Computed values

We ran HSE06 on the (V_O–N_O) defect complex in wurtzite zinc oxide (charge 0, spin 1/2, about Cs symmetry, nucleus: Zn with 3 O at 1.94 to 1.95 Å, with the most spin, mean of 2 alike) (remark: this charge is never the stable one; the isotropic part lacks core polarization) and found that its principal ⁶⁷Zn hyperfine value (smallest in size) is 99.4 MHz, its principal ⁶⁷Zn hyperfine value (middle in size) is 99.6 MHz and its principal ⁶⁷Zn hyperfine value (largest in size) is 119 MHz.